DFT results

Q: What does DFT-r2SCAN give for RbOH (space group P2_1/m) (-0.75% isotropic strain within the (010) plane)?
A: The CBM effective mass is 0.43 m_0.